Relaxed structures from a DFT study of interstitial Si in Si (Fd-3m)

They can include metastable forms and reference structures, such as a clean host or a free molecule. Learned potentials proposed many of the starting structures, and made any amorphous part.

A periodic cell (Si217), relaxed in HSE06:
217
Lattice="16.3327 0 0 0 0 16.3327 0 -16.3327 0" pbc="T T T"
Si 11.569 -15.652 0.677
Si 0.686 -15.648 0.686
Si 6.144 -15.647 0.699
Si 3.407 -12.92 0.694
Si 8.85 -12.925 0.678
Si 14.293 -12.926 0.681
Si 0.683 -10.208 0.683
Si 6.127 -10.205 0.682
Si 11.57 -10.202 0.675
Si 3.404 -7.484 0.682
Si 8.848 -7.483 0.679
Si 14.292 -7.495 0.687
Si 0.683 -4.766 0.683
Si 6.126 -4.763 0.681
Si 11.569 -4.765 0.676
Si 3.412 -2.042 0.691
Si 8.849 -2.043 0.678
Si 14.293 -2.044 0.681
Si 4.766 -14.29 2.048
Si 10.206 -14.29 2.035
Si 15.652 -14.288 2.041
Si 2.043 -11.562 2.049
Si 7.486 -11.568 2.041
Si 12.929 -11.562 2.034
Si 15.652 -8.854 2.041
Si 4.764 -8.845 2.043
Si 10.208 -8.845 2.039
Si 2.042 -6.126 2.044
Si 7.486 -6.125 2.041
Si 12.929 -6.126 2.038
Si 4.766 -3.407 2.047
Si 10.206 -3.407 2.036
Si 15.652 -3.406 2.041
Si 2.043 -0.681 2.046
Si 7.486 -0.684 2.041
Si 12.929 -0.681 2.037
Si 3.403 -15.653 3.406
Si 8.828 -15.647 3.383
Si 14.286 -15.648 3.396
Si 0.679 -12.926 3.402
Si 6.122 -12.925 3.405
Si 11.565 -12.92 3.389
Si 3.402 -10.202 3.408
Si 8.845 -10.205 3.401
Si 14.289 -10.208 3.4
Si 0.68 -7.495 3.396
Si 6.123 -7.483 3.404
Si 11.568 -7.484 3.401
Si 3.403 -4.765 3.406
Si 8.846 -4.763 3.401
Si 14.289 -4.766 3.399
Si 0.679 -2.044 3.402
Si 6.123 -2.043 3.405
Si 11.56 -2.042 3.391
Si 12.918 -14.283 4.745
Si 15.648 -6.14 4.749
Si 10.166 -0.686 4.722
Si 2.042 -14.286 4.761
Si 7.48 -14.29 4.761
Si 4.761 -11.565 4.766
Si 10.204 -11.568 4.759
Si 15.648 -11.566 4.759
Si 2.039 -8.845 4.767
Si 7.484 -8.845 4.763
Si 12.927 -8.848 4.76
Si 4.76 -6.127 4.768
Si 10.207 -6.124 4.763
Si 2.036 -3.408 4.764
Si 7.48 -3.407 4.761
Si 12.922 -3.401 4.752
Si 4.759 -0.684 4.769
Si 15.643 -0.683 4.754
Si 11.491 -15.628 6.046
Si 6.121 -15.653 6.125
Si 0.671 -15.648 6.11
Si 3.401 -12.928 6.127
Si 8.834 -12.92 6.121
Si 14.283 -12.926 6.113
Si 0.677 -10.21 6.124
Si 6.119 -10.202 6.125
Si 11.565 -10.209 6.121
Si 3.397 -7.484 6.13
Si 8.845 -7.484 6.123
Si 14.289 -7.491 6.12
Si 0.672 -4.782 6.105
Si 6.121 -4.765 6.124
Si 11.568 -4.761 6.123
Si 3.396 -2.05 6.131
Si 8.836 -2.042 6.116
Si 14.26 -2.02 6.113
Si 12.839 -0.625 7.395
Si 4.766 -14.286 7.486
Si 10.19 -14.283 7.474
Si 15.659 -14.274 7.465
Si 2.04 -11.568 7.487
Si 7.478 -11.562 7.484
Si 12.928 -11.568 7.483
Si 4.76 -8.845 7.488
Si 10.205 -8.848 7.482
Si 15.651 -8.847 7.484
Si 2.04 -6.12 7.487
Si 7.483 -6.126 7.485
Si 12.926 -6.133 7.481
Si 4.763 -3.408 7.491
Si 10.197 -3.401 7.478
Si 15.613 -3.414 7.456
Si 7.482 -0.681 7.484
Si 2.051 -0.645 7.476
Si 14.183 -15.57 8.739
Si 8.841 -15.648 8.842
Si 0.679 -12.929 8.849
Si 6.125 -12.926 8.848
Si 11.557 -12.926 8.838
Si 8.845 -10.208 8.844
Si 14.29 -10.208 8.845
Si 0.684 -7.488 8.843
Si 6.131 -7.495 8.848
Si 11.565 -7.491 8.845
Si 8.844 -4.766 8.844
Si 14.291 -4.781 8.846
Si 0.766 -2.136 8.761
Si 6.125 -2.044 8.848
Si 11.557 -2.02 8.815
Si 3.417 -15.648 8.857
Si 3.403 -10.21 8.85
Si 3.422 -4.782 8.855
Si 14.806 -1.39 9.361
Si 2.062 -14.274 10.201
Si 7.486 -14.288 10.208
Si 12.91 -14.274 10.214
Si 4.768 -11.566 10.212
Si 10.204 -11.566 10.203
Si 15.652 -11.567 10.208
Si 7.486 -8.854 10.208
Si 2.043 -8.847 10.209
Si 12.929 -8.847 10.207
Si 4.778 -6.14 10.212
Si 10.193 -6.14 10.203
Si 15.652 -6.14 10.208
Si 2.071 -3.414 10.247
Si 7.486 -3.406 10.208
Si 12.9 -3.414 10.168
Si 4.774 -0.683 10.217
Si 10.198 -0.683 10.198
Si 0.166 -1.39 11.054
Si 6.131 -15.648 11.574
Si 11.555 -15.648 11.559
Si 3.415 -12.926 11.577
Si 8.847 -12.926 11.567
Si 14.293 -12.929 11.567
Si 0.682 -10.208 11.57
Si 6.127 -10.208 11.571
Si 11.569 -10.21 11.565
Si 3.407 -7.49 11.571
Si 8.84 -7.495 11.568
Si 14.288 -7.488 11.572
Si 0.681 -4.781 11.569
Si 6.128 -4.766 11.571
Si 11.549 -4.782 11.56
Si 3.414 -2.02 11.6
Si 8.847 -2.044 11.567
Si 0.789 -15.57 11.677
Si 14.205 -2.136 11.655
Si 4.782 -14.283 12.942
Si 10.206 -14.286 12.93
Si 2.044 -11.568 12.932
Si 7.493 -11.562 12.931
Si 12.932 -11.568 12.928
Si 4.767 -8.848 12.933
Si 10.212 -8.845 12.927
Si 15.653 -8.847 12.931
Si 2.046 -6.133 12.934
Si 7.489 -6.126 12.931
Si 12.932 -6.12 12.928
Si 4.775 -3.401 12.938
Si 10.208 -3.408 12.924
Si 7.49 -0.681 12.931
Si 12.921 -0.645 12.939
Si 15.646 -14.274 12.95
Si 15.691 -3.414 12.959
Si 2.133 -0.625 13.021
Si 8.851 -15.652 14.291
Si 14.301 -15.648 14.305
Si 0.689 -12.926 14.303
Si 6.138 -12.92 14.295
Si 11.571 -12.928 14.289
Si 3.406 -10.209 14.295
Si 8.852 -10.202 14.29
Si 14.295 -10.21 14.291
Si 0.683 -7.49 14.295
Si 6.126 -7.484 14.292
Si 11.575 -7.484 14.285
Si 3.404 -4.761 14.292
Si 8.851 -4.765 14.291
Si 14.3 -4.782 14.311
Si 0.712 -2.02 14.302
Si 6.136 -2.042 14.3
Si 11.576 -2.05 14.284
Si 3.481 -15.627 14.37
Si 10.211 -11.565 15.649
Si 12.933 -8.845 15.648
Si 10.212 -6.127 15.648
Si 10.213 -0.684 15.647
Si 2.054 -14.283 15.67
Si 7.492 -14.29 15.654
Si 12.93 -14.286 15.654
Si 4.768 -11.568 15.656
Si 15.657 -11.566 15.656
Si 2.045 -8.848 15.655
Si 7.488 -8.845 15.652
Si 4.765 -6.124 15.653
Si 15.657 -6.14 15.667
Si 2.05 -3.401 15.663
Si 7.492 -3.407 15.654
Si 12.936 -3.408 15.651
Si 4.806 -0.686 15.694
Si 15.662 -0.683 15.662

A periodic cell (Si217, charge +2), relaxed in HSE06:
217
Lattice="16.3327 0 0 0 0 16.3327 0 -16.3327 0" pbc="T T T"
Si 11.566 -15.651 0.683
Si 0.685 -15.648 0.691
Si 6.137 -15.645 0.692
Si 3.41 -12.918 0.692
Si 8.848 -12.928 0.682
Si 14.29 -12.927 0.683
Si 0.681 -10.208 0.682
Si 6.127 -10.207 0.682
Si 11.567 -10.209 0.682
Si 3.404 -7.489 0.683
Si 8.846 -7.488 0.682
Si 14.285 -7.497 0.692
Si 0.677 -4.768 0.691
Si 6.128 -4.765 0.683
Si 11.558 -4.77 0.692
Si 3.407 -2.037 0.691
Si 8.847 -2.042 0.682
Si 14.287 -2.046 0.691
Si 4.766 -14.289 2.045
Si 10.207 -14.289 2.043
Si 15.649 -14.287 2.044
Si 2.042 -11.564 2.046
Si 7.487 -11.568 2.042
Si 12.928 -11.568 2.043
Si 15.653 -8.851 2.046
Si 4.766 -8.848 2.043
Si 10.207 -8.848 2.042
Si 2.045 -6.129 2.044
Si 7.487 -6.127 2.043
Si 12.928 -6.127 2.045
Si 4.768 -3.406 2.044
Si 10.204 -3.402 2.046
Si 15.651 -3.404 2.047
Si 2.043 -0.679 2.047
Si 7.491 -0.681 2.046
Si 12.926 -0.677 2.044
Si 3.405 -15.65 3.403
Si 8.847 -15.649 3.402
Si 14.289 -15.65 3.401
Si 0.681 -12.928 3.402
Si 6.127 -12.928 3.403
Si 11.567 -12.928 3.401
Si 3.406 -10.208 3.402
Si 8.847 -10.208 3.402
Si 14.289 -10.208 3.402
Si 0.681 -7.488 3.402
Si 6.127 -7.488 3.401
Si 11.567 -7.488 3.403
Si 3.405 -4.766 3.401
Si 8.847 -4.766 3.402
Si 14.289 -4.766 3.403
Si 0.681 -2.041 3.402
Si 6.127 -2.041 3.402
Si 11.567 -2.041 3.402
Si 2.045 -14.287 4.76
Si 7.487 -14.289 4.762
Si 12.928 -14.289 4.76
Si 4.766 -11.568 4.762
Si 10.207 -11.568 4.763
Si 15.653 -11.564 4.759
Si 2.042 -8.851 4.759
Si 7.487 -8.848 4.762
Si 12.928 -8.848 4.762
Si 4.766 -6.127 4.759
Si 10.207 -6.127 4.762
Si 15.649 -6.129 4.76
Si 2.043 -3.404 4.757
Si 7.491 -3.402 4.759
Si 12.926 -3.406 4.76
Si 4.768 -0.677 4.76
Si 10.204 -0.681 4.759
Si 15.651 -0.679 4.757
Si 6.128 -15.651 6.121
Si 0.677 -15.648 6.114
Si 11.558 -15.645 6.113
Si 3.404 -12.927 6.121
Si 8.846 -12.928 6.122
Si 14.285 -12.918 6.113
Si 0.681 -10.208 6.122
Si 6.127 -10.209 6.122
Si 11.567 -10.207 6.122
Si 3.41 -7.497 6.113
Si 8.848 -7.488 6.122
Si 14.29 -7.489 6.121
Si 0.685 -4.768 6.114
Si 6.137 -4.77 6.113
Si 11.566 -4.765 6.121
Si 3.407 -2.046 6.114
Si 8.847 -2.041 6.122
Si 14.287 -2.037 6.114
Si 4.773 -14.282 7.477
Si 10.204 -14.289 7.483
Si 15.661 -14.269 7.463
Si 2.045 -11.566 7.481
Si 7.487 -11.568 7.483
Si 12.928 -11.565 7.483
Si 4.766 -8.851 7.483
Si 10.207 -8.848 7.483
Si 15.649 -8.85 7.481
Si 2.033 -6.147 7.463
Si 7.49 -6.127 7.483
Si 12.921 -6.133 7.477
Si 4.786 -3.394 7.463
Si 10.205 -3.406 7.481
Si 15.634 -3.421 7.467
Si 2.06 -0.662 7.467
Si 7.489 -0.677 7.481
Si 12.908 -0.689 7.463
Si 3.413 -15.642 8.837
Si 8.846 -15.65 8.844
Si 14.223 -15.584 8.778
Si 0.677 -12.919 8.843
Si 6.128 -12.927 8.845
Si 11.558 -12.918 8.84
Si 3.405 -10.209 8.844
Si 8.847 -10.208 8.844
Si 14.289 -10.207 8.844
Si 0.685 -7.497 8.843
Si 6.137 -7.497 8.84
Si 11.566 -7.489 8.845
Si 3.471 -4.832 8.778
Si 8.848 -4.766 8.844
Si 14.282 -4.773 8.837
Si 0.681 -2.041 8.794
Si 6.136 -2.046 8.843
Si 11.558 -2.037 8.843
Si 2.106 -3.467 10.143
Si 15.588 -0.616 10.143
Si 2.06 -14.272 10.189
Si 7.489 -14.287 10.204
Si 12.908 -14.269 10.216
Si 4.768 -11.566 10.204
Si 10.204 -11.564 10.208
Si 15.651 -11.563 10.206
Si 2.043 -8.853 10.206
Si 7.491 -8.851 10.208
Si 12.926 -8.85 10.204
Si 4.786 -6.147 10.216
Si 10.205 -6.129 10.204
Si 15.634 -6.144 10.189
Si 7.492 -3.404 10.206
Si 12.911 -3.421 10.189
Si 4.783 -0.662 10.189
Si 10.202 -0.679 10.206
Si 0.681 -15.599 11.569
Si 6.136 -15.648 11.573
Si 11.558 -15.648 11.564
Si 3.407 -12.919 11.573
Si 8.847 -12.928 11.569
Si 14.287 -12.919 11.564
Si 0.681 -10.208 11.569
Si 6.127 -10.208 11.569
Si 11.567 -10.208 11.569
Si 3.407 -7.497 11.564
Si 8.847 -7.488 11.569
Si 14.287 -7.497 11.573
Si 0.681 -4.816 11.569
Si 6.136 -4.768 11.564
Si 11.558 -4.768 11.573
Si 0.681 -2.042 11.568
Si 3.456 -2.041 11.569
Si 8.847 -2.041 11.569
Si 14.239 -2.041 11.569
Si 4.786 -14.269 12.921
Si 10.205 -14.287 12.933
Si 15.634 -14.272 12.948
Si 2.043 -11.563 12.931
Si 7.491 -11.564 12.93
Si 12.926 -11.566 12.933
Si 10.204 -8.851 12.93
Si 15.651 -8.853 12.931
Si 4.768 -8.85 12.933
Si 2.06 -6.144 12.948
Si 7.489 -6.129 12.933
Si 12.908 -6.147 12.921
Si 4.783 -3.421 12.948
Si 10.202 -3.404 12.931
Si 7.492 -0.679 12.931
Si 12.911 -0.662 12.948
Si 15.588 -3.467 12.994
Si 2.106 -0.616 12.994
Si 8.848 -15.65 14.293
Si 14.282 -15.642 14.3
Si 0.685 -12.919 14.295
Si 6.137 -12.918 14.297
Si 11.566 -12.927 14.292
Si 3.405 -10.207 14.293
Si 8.847 -10.208 14.293
Si 14.289 -10.209 14.293
Si 0.677 -7.497 14.295
Si 6.128 -7.489 14.292
Si 11.558 -7.497 14.298
Si 3.413 -4.773 14.3
Si 8.846 -4.766 14.293
Si 0.681 -2.041 14.344
Si 6.136 -2.037 14.295
Si 11.558 -2.046 14.295
Si 3.471 -15.584 14.359
Si 14.223 -4.832 14.359
Si 2.033 -14.269 15.674
Si 7.49 -14.289 15.654
Si 12.921 -14.282 15.661
Si 4.766 -11.565 15.654
Si 10.207 -11.567 15.654
Si 15.649 -11.566 15.656
Si 12.928 -8.851 15.654
Si 2.045 -8.85 15.656
Si 7.487 -8.848 15.654
Si 4.773 -6.133 15.661
Si 10.204 -6.127 15.654
Si 15.661 -6.147 15.674
Si 2.06 -3.421 15.671
Si 7.489 -3.406 15.656
Si 12.908 -3.394 15.674
Si 4.786 -0.689 15.674
Si 10.205 -0.677 15.656
Si 15.634 -0.662 15.671

A periodic cell (Si217, charge +2), relaxed in HSE06:
217
Lattice="16.3327 0 0 0 0 16.3327 0 -16.3327 0" pbc="T T T"
Si 0.682 -15.649 0.682
Si 6.123 -15.648 0.682
Si 11.565 -15.648 0.681
Si 3.403 -12.927 0.683
Si 8.843 -12.927 0.681
Si 14.29 -12.927 0.682
Si 0.682 -10.207 0.682
Si 6.123 -10.207 0.682
Si 11.565 -10.207 0.682
Si 3.403 -7.487 0.68
Si 8.843 -7.487 0.683
Si 14.29 -7.487 0.682
Si 0.682 -4.765 0.681
Si 6.123 -4.765 0.682
Si 11.565 -4.765 0.682
Si 3.403 -2.04 0.682
Si 8.843 -2.04 0.682
Si 14.29 -2.04 0.682
Si 4.764 -14.288 2.041
Si 10.204 -14.287 2.039
Si 15.654 -14.286 2.04
Si 2.042 -11.566 2.041
Si 7.484 -11.567 2.042
Si 12.929 -11.563 2.038
Si 15.651 -8.85 2.038
Si 4.763 -8.846 2.042
Si 10.204 -8.847 2.041
Si 2.043 -6.126 2.039
Si 7.483 -6.126 2.041
Si 12.925 -6.128 2.04
Si 4.767 -3.401 2.038
Si 10.202 -3.405 2.04
Si 15.652 -3.403 2.037
Si 2.044 -0.676 2.04
Si 7.48 -0.679 2.038
Si 12.927 -0.678 2.037
Si 3.404 -15.65 3.401
Si 8.834 -15.644 3.392
Si 14.286 -15.647 3.393
Si 0.68 -12.926 3.401
Si 6.122 -12.927 3.402
Si 11.561 -12.917 3.392
Si 3.403 -10.208 3.402
Si 8.843 -10.206 3.402
Si 14.29 -10.207 3.402
Si 0.686 -7.496 3.392
Si 6.124 -7.487 3.402
Si 11.566 -7.488 3.401
Si 3.413 -4.769 3.392
Si 8.842 -4.764 3.401
Si 14.294 -4.767 3.393
Si 0.683 -2.045 3.393
Si 6.123 -2.04 3.402
Si 11.564 -2.036 3.393
Si 12.937 -14.268 4.743
Si 15.642 -6.146 4.743
Si 2.062 -3.393 4.743
Si 12.91 -3.42 4.746
Si 10.184 -0.688 4.743
Si 15.669 -0.661 4.746
Si 2.049 -14.281 4.756
Si 7.481 -14.287 4.762
Si 4.764 -11.566 4.763
Si 10.204 -11.564 4.762
Si 15.654 -11.565 4.761
Si 2.043 -8.849 4.762
Si 7.483 -8.847 4.763
Si 12.925 -8.849 4.761
Si 4.766 -6.126 4.762
Si 10.198 -6.132 4.756
Si 7.481 -3.405 4.761
Si 4.765 -0.676 4.761
Si 0.689 -15.642 6.116
Si 6.123 -15.648 6.123
Si 11.499 -15.583 6.058
Si 3.404 -12.926 6.125
Si 8.834 -12.917 6.119
Si 14.286 -12.918 6.122
Si 0.682 -10.208 6.123
Si 6.123 -10.207 6.123
Si 11.565 -10.206 6.124
Si 3.413 -7.496 6.119
Si 8.842 -7.488 6.125
Si 14.294 -7.495 6.122
Si 0.747 -4.831 6.058
Si 6.124 -4.765 6.123
Si 11.558 -4.772 6.116
Si 3.412 -2.045 6.122
Si 8.835 -2.036 6.122
Si 14.29 -2.041 6.073
Si 15.715 -3.466 7.423
Si 12.865 -0.615 7.422
Si 4.765 -14.286 7.484
Si 10.185 -14.268 7.495
Si 15.67 -14.271 7.468
Si 2.045 -11.565 7.484
Si 7.48 -11.563 7.487
Si 12.928 -11.562 7.486
Si 4.767 -8.85 7.487
Si 15.652 -8.852 7.486
Si 10.202 -8.849 7.484
Si 2.062 -6.146 7.495
Si 7.481 -6.128 7.484
Si 12.91 -6.142 7.468
Si 4.768 -3.403 7.486
Si 10.187 -3.42 7.468
Si 2.059 -0.661 7.468
Si 7.479 -0.678 7.486
Si 8.835 -15.647 8.844
Si 14.29 -15.598 8.848
Si 6.123 -12.927 8.848
Si 11.564 -12.918 8.844
Si 3.404 -10.207 8.848
Si 8.843 -10.207 8.848
Si 14.29 -10.207 8.848
Si 0.683 -7.495 8.844
Si 6.123 -7.487 8.848
Si 3.412 -4.766 8.844
Si 14.289 -4.815 8.848
Si 0.732 -2.04 8.848
Si 6.123 -2.04 8.848
Si 11.515 -2.041 8.848
Si 14.29 -2.04 8.849
Si 3.412 -15.647 8.852
Si 0.683 -12.918 8.852
Si 11.564 -7.495 8.852
Si 8.835 -4.767 8.852
Si 2.063 -14.268 10.201
Si 7.482 -14.286 10.212
Si 12.91 -14.271 10.228
Si 4.767 -11.563 10.209
Si 10.202 -11.565 10.212
Si 15.652 -11.562 10.21
Si 7.48 -8.85 10.209
Si 12.928 -8.852 10.21
Si 2.044 -8.848 10.212
Si 4.765 -6.128 10.212
Si 10.184 -6.146 10.201
Si 15.669 -6.142 10.227
Si 2.059 -3.42 10.227
Si 7.479 -3.402 10.21
Si 4.768 -0.678 10.21
Si 10.188 -0.661 10.228
Si 12.864 -3.465 10.274
Si 15.716 -0.614 10.273
Si 0.748 -15.582 11.639
Si 6.124 -15.648 11.573
Si 11.558 -15.641 11.58
Si 3.413 -12.917 11.577
Si 8.842 -12.926 11.571
Si 14.294 -12.918 11.574
Si 0.682 -10.206 11.573
Si 6.123 -10.207 11.573
Si 11.565 -10.208 11.573
Si 3.404 -7.488 11.571
Si 8.834 -7.496 11.577
Si 14.286 -7.495 11.574
Si 0.689 -4.772 11.579
Si 6.123 -4.765 11.573
Si 11.499 -4.831 11.638
Si 3.412 -2.036 11.574
Si 8.835 -2.044 11.574
Si 14.29 -2.04 11.623
Si 4.766 -14.287 12.934
Si 10.198 -14.281 12.94
Si 2.043 -11.564 12.934
Si 7.483 -11.566 12.933
Si 12.925 -11.565 12.935
Si 4.764 -8.847 12.933
Si 10.204 -8.849 12.934
Si 15.654 -8.848 12.935
Si 2.049 -6.132 12.94
Si 7.481 -6.126 12.934
Si 4.765 -3.405 12.935
Si 7.482 -0.676 12.935
Si 15.642 -14.268 12.953
Si 12.937 -6.146 12.953
Si 10.185 -3.393 12.953
Si 15.67 -3.42 12.95
Si 2.063 -0.688 12.953
Si 12.91 -0.661 12.95
Si 3.413 -15.644 14.304
Si 8.842 -15.65 14.295
Si 14.294 -15.647 14.303
Si 0.686 -12.917 14.304
Si 6.125 -12.927 14.295
Si 11.566 -12.926 14.295
Si 3.403 -10.206 14.294
Si 8.843 -10.208 14.294
Si 14.29 -10.206 14.295
Si 0.68 -7.488 14.295
Si 6.122 -7.487 14.294
Si 11.561 -7.496 14.304
Si 3.404 -4.764 14.295
Si 8.834 -4.769 14.304
Si 14.286 -4.766 14.303
Si 0.683 -2.036 14.303
Si 6.123 -2.04 14.295
Si 11.564 -2.044 14.303
Si 2.043 -14.287 15.657
Si 7.483 -14.288 15.655
Si 12.925 -14.286 15.656
Si 4.763 -11.567 15.654
Si 10.205 -11.566 15.655
Si 15.65 -11.563 15.658
Si 12.929 -8.85 15.658
Si 2.042 -8.847 15.655
Si 7.484 -8.846 15.654
Si 4.764 -6.126 15.655
Si 10.204 -6.126 15.657
Si 15.654 -6.128 15.656
Si 2.044 -3.405 15.656
Si 7.48 -3.401 15.658
Si 12.928 -3.402 15.659
Si 4.767 -0.679 15.658
Si 10.202 -0.676 15.656
Si 15.652 -0.678 15.659

A periodic cell (Si217, charge +1, net moment 1 μB), relaxed in HSE06:
217
Lattice="16.3327 0 0 0 0 16.3327 0 -16.3327 0" pbc="T T T"
Si 0.688 -15.652 0.688
Si 6.126 -15.65 0.681
Si 11.571 -15.652 0.682
Si 3.408 -12.929 0.69
Si 8.849 -12.927 0.678
Si 14.296 -12.925 0.686
Si 0.687 -10.206 0.696
Si 6.129 -10.208 0.684
Si 11.57 -10.204 0.676
Si 3.409 -7.487 0.687
Si 8.85 -7.487 0.683
Si 14.294 -7.501 0.696
Si 0.687 -4.769 0.688
Si 6.13 -4.766 0.685
Si 11.571 -4.771 0.684
Si 3.41 -2.044 0.689
Si 8.849 -2.045 0.679
Si 14.295 -2.047 0.687
Si 4.767 -14.293 2.047
Si 10.206 -14.289 2.036
Si 15.656 -14.289 2.043
Si 7.489 -11.57 2.044
Si 12.932 -11.559 2.036
Si 4.768 -8.849 2.046
Si 10.211 -8.848 2.042
Si 2.048 -6.127 2.049
Si 7.489 -6.128 2.044
Si 12.933 -6.13 2.046
Si 4.769 -3.407 2.045
Si 10.206 -3.41 2.037
Si 15.657 -3.408 2.045
Si 2.047 -0.682 2.047
Si 7.472 -0.685 2.027
Si 12.931 -0.682 2.039
Si 2.046 -11.572 2.051
Si 15.657 -8.851 2.056
Si 3.408 -15.657 3.407
Si 8.814 -15.644 3.369
Si 14.288 -15.649 3.395
Si 0.684 -12.935 3.409
Si 6.123 -12.927 3.404
Si 11.565 -12.915 3.387
Si 3.404 -10.207 3.407
Si 8.848 -10.206 3.403
Si 14.292 -10.211 3.407
Si 0.684 -7.485 3.409
Si 6.128 -7.487 3.405
Si 11.571 -7.49 3.406
Si 3.411 -4.767 3.406
Si 8.849 -4.768 3.404
Si 14.295 -4.767 3.404
Si 0.685 -2.047 3.403
Si 6.124 -2.045 3.404
Si 11.56 -2.041 3.39
Si 12.926 -14.274 4.737
Si 10.149 -0.691 4.704
Si 2.049 -14.296 4.768
Si 7.481 -14.289 4.761
Si 4.764 -11.568 4.766
Si 10.208 -11.565 4.763
Si 15.653 -11.571 4.763
Si 2.043 -8.849 4.767
Si 7.487 -8.848 4.766
Si 12.933 -8.849 4.767
Si 4.766 -6.13 4.768
Si 10.209 -6.13 4.764
Si 15.653 -6.127 4.767
Si 2.052 -3.402 4.762
Si 7.482 -3.41 4.761
Si 12.915 -3.409 4.75
Si 4.766 -0.684 4.77
Si 15.653 -0.677 4.751
Si 11.451 -15.591 6.006
Si 0.688 -15.667 6.122
Si 6.127 -15.652 6.126
Si 3.405 -12.931 6.128
Si 8.832 -12.915 6.12
Si 14.287 -12.93 6.119
Si 0.681 -10.211 6.125
Si 6.121 -10.204 6.125
Si 11.572 -10.21 6.127
Si 3.405 -7.49 6.127
Si 8.851 -7.49 6.126
Si 14.296 -7.49 6.126
Si 0.701 -4.771 6.113
Si 6.129 -4.771 6.126
Si 11.569 -4.769 6.124
Si 3.41 -2.051 6.134
Si 8.835 -2.041 6.115
Si 14.267 -2.022 6.096
Si 12.791 -0.606 7.346
Si 4.774 -14.285 7.487
Si 10.182 -14.274 7.481
Si 15.672 -14.285 7.462
Si 2.043 -11.57 7.485
Si 7.481 -11.559 7.487
Si 12.933 -11.572 7.488
Si 15.655 -8.851 7.487
Si 4.765 -8.848 7.489
Si 10.212 -8.849 7.488
Si 2.048 -6.132 7.491
Si 7.491 -6.13 7.488
Si 12.929 -6.135 7.484
Si 4.774 -3.412 7.493
Si 10.195 -3.409 7.47
Si 15.644 -3.4 7.479
Si 2.065 -0.667 7.496
Si 7.484 -0.682 7.486
Si 14.158 -15.56 8.714
Si 8.84 -15.649 8.843
Si 11.564 -12.93 8.842
Si 8.852 -10.21 8.847
Si 14.293 -10.209 8.848
Si 0.687 -7.495 8.847
Si 6.141 -7.501 8.849
Si 3.442 -4.805 8.849
Si 8.849 -4.767 8.85
Si 14.295 -4.784 8.85
Si 11.541 -2.022 8.822
Si 3.428 -15.648 8.858
Si 0.68 -12.927 8.851
Si 6.131 -12.925 8.851
Si 3.406 -10.211 8.85
Si 11.571 -7.49 8.851
Si 0.802 -2.115 8.864
Si 6.132 -2.047 8.85
Si 14.488 -1.581 9.044
Si 7.488 -14.289 10.211
Si 12.906 -14.285 10.227
Si 2.088 -14.25 10.194
Si 4.781 -11.557 10.211
Si 10.208 -11.571 10.208
Si 15.656 -11.566 10.211
Si 2.048 -8.851 10.212
Si 7.501 -8.851 10.212
Si 12.932 -8.851 10.21
Si 4.791 -6.152 10.219
Si 10.212 -6.127 10.208
Si 15.658 -6.144 10.213
Si 2.107 -3.472 10.247
Si 7.49 -3.408 10.212
Si 12.925 -3.4 10.199
Si 4.778 -0.685 10.216
Si 10.196 -0.677 10.208
Si 16.043 -0.882 10.598
Si 6.133 -15.652 11.576
Si 11.567 -15.667 11.576
Si 3.431 -12.909 11.582
Si 8.854 -12.935 11.571
Si 14.296 -12.927 11.568
Si 0.686 -10.209 11.574
Si 6.141 -10.206 11.575
Si 11.57 -10.211 11.569
Si 3.415 -7.5 11.576
Si 8.854 -7.485 11.572
Si 14.292 -7.495 11.575
Si 0.694 -4.801 11.581
Si 6.133 -4.769 11.575
Si 11.558 -4.771 11.589
Si 3.418 -2.039 11.582
Si 8.848 -2.047 11.573
Si 0.804 -15.513 11.692
Si 14.309 -2.115 11.689
Si 4.777 -14.291 12.939
Si 10.213 -14.295 12.937
Si 2.05 -11.563 12.938
Si 7.496 -11.572 12.934
Si 12.93 -11.57 12.931
Si 4.776 -8.854 12.939
Si 15.657 -8.851 12.936
Si 10.212 -8.849 12.931
Si 2.058 -6.147 12.946
Si 7.494 -6.127 12.936
Si 12.936 -6.132 12.935
Si 4.774 -3.407 12.94
Si 10.207 -3.402 12.94
Si 7.492 -0.682 12.935
Si 15.639 -14.25 12.975
Si 15.692 -3.472 12.994
Si 2.088 -0.676 12.975
Si 12.941 -0.667 12.953
Si 8.852 -15.657 14.296
Si 3.437 -15.647 14.325
Si 14.303 -15.648 14.315
Si 0.695 -12.909 14.318
Si 6.135 -12.929 14.296
Si 11.573 -12.931 14.293
Si 3.414 -10.21 14.301
Si 8.852 -10.207 14.292
Si 14.295 -10.211 14.294
Si 0.688 -7.5 14.303
Si 6.132 -7.487 14.296
Si 11.572 -7.49 14.292
Si 3.41 -4.768 14.298
Si 8.851 -4.767 14.299
Si 14.294 -4.805 14.329
Si 11.579 -2.051 14.298
Si 0.694 -2.039 14.306
Si 6.134 -2.044 14.298
Si 2.051 -14.291 15.664
Si 7.492 -14.293 15.655
Si 12.932 -14.285 15.662
Si 4.771 -11.573 15.659
Si 10.211 -11.568 15.651
Si 15.656 -11.557 15.668
Si 2.051 -8.854 15.664
Si 7.491 -8.849 15.656
Si 12.934 -8.848 15.652
Si 15.664 -6.152 15.678
Si 4.771 -6.128 15.658
Si 10.213 -6.13 15.654
Si 2.052 -3.407 15.662
Si 7.49 -3.407 15.656
Si 12.938 -3.412 15.661
Si 4.781 -0.687 15.668
Si 10.215 -0.683 15.654
Si 15.661 -0.685 15.666
